With PBE+D3(BJ), we obtain for CaAsTe3 [R-3] a lowest optical phonon frequency at Γ (imaginary shown as negative) of 23.53 cm^-1.